First-principles data

At the DFT (r2SCAN) level, Pa₂CTe₂ [C2/m] shows a DOS at EF with SOC of 0.40 per eV per atom.